Computed values

1. H adatom on a bare Re(0001) slab, coverage of 0.95 nm⁻²: RPBE minimum H-Re distance between adsorbate H and surface Re 1.95 angstrom